Computed values

self-consistent phonons (a learned potential corrected by r2SCAN, on DFT's structure as the potential relaxed it when warm) predicts that SrZnSbF in P4/nmm has an anharmonicity σ at 300 K by SCPH in a potential corrected to r2SCAN of 0.31.